Calculated properties

With ωB97M-V//PBE0-D3(BJ), we obtain for the gas-phase reaction SnMe3(OiPr) → SnMe3(OH) + propene (remark: not checked against measurements) a ΔH_rxn at 298 K of 60.6 kJ mol⁻¹, a ΔG_rxn at 298 K and 1 bar of 6 kJ mol⁻¹, a ΔG_rxn at 500 K and 1 bar of -34 kJ mol⁻¹ and a ΔG_rxn at 700 K and 1 bar of -73 kJ mol⁻¹.
Calculations on gas-phase silyl group transfer between MoCl5 and SiHCl3 producing Mo(SiCl3)Cl4 and HCl with PW6B95-D3(BJ)//ωB97X-D3(BJ) (remark: not checked against measurements) yield a ΔrH(298 K) of 38.8 kJ mol⁻¹.
Calculations on the gas-phase reaction Ru(EtCp)Et(CO)2 + H2 → Ru(EtCp)H(CO)2 + C2H6 with CCSD(T)//PBE0-D3(BJ) (remark: not checked against measurements) yield a ΔH_rxn at 298 K of -75.6 kJ mol⁻¹.
Calculations on the formation of CoCl and HCl from CoCl2 and a free H atom via gas-phase abstraction with r2SCAN-D4//ωB97X-D3(BJ) (remark: the same calculation in ωB97M-V missed its lab check on transition metals' reaction enthalpies) yield a ΔrH(298 K) of -15.7 kJ mol⁻¹.